Computed values

Within r2SCAN+D4, Reuss's bound, as under hydrostatic pressure, ferrosilite (FeSiO3) (Pbca, orthorhombic) is found to have a B0 of 92 GPa. Experimentally, FeSiO3 (Pbca) has a bulk modulus of 101 GPa (ferrosilite (orthorhombic pyroxene), single crystal, 298 K, adiabatic).

rhombohedral Bi2Se3 was studied in r2SCAN, where its isotropic modulus of rigidity equals 14.5 GPa, its Young's modulus of a randomly oriented polycrystal equals 35.9 GPa, its Poisson's ratio of a randomly oriented polycrystal equals 0.234, its C11 equals 76.4 GPa, its C12 equals 20.9 GPa and its C13 equals 9.9 GPa. In the lab, Bi2Se3 (R-3m) shows a Young's modulus of 70 GPa (film, on c-plane sapphire, approximate, Berkovich nanoindentation).